Calculations on Li2ThGeSe2S2 (P2/m, No. 10) with DFT-HSE06 yield a formation energy of -1.30 eV atom⁻¹. With DFT-PBEsol, we obtain for MgZn2Se3 (Imm2, No. 44) a bulk modulus B_0 of 58 GPa.